Calculated properties

crystal; case; theory; contribution of iron 3d atomic orbitals to the molecular orbital that loses an electron on vertical ionization [%]; contribution of carbon 2p atomic orbitals to the molecular orbital that loses an electron on vertical ionization [%]; contribution of oxygen 2p atomic orbitals to the molecular orbital that loses an electron on vertical ionization [%]; contribution of carbon 2s atomic orbitals to the molecular orbital that loses an electron on vertical ionization [%]; r_rms of the orbital vacated on vertical ionisation [Å]
gaseous Fe(CO)4(NMe3); name: tetracarbonyl(trimethylamine)iron; ωB97M-V//ωB97X-D3(BJ); 61; 18; 13; 4; 1.5